3-fold coordinated VO with neighboring Ta and La in HfO2 for Δμ(O) = −3 eV / VASP (PBEsol, Makov-Payne) (remark: Fermi level 2 eV below the conduction edge) / ΔEf: 1.98 eV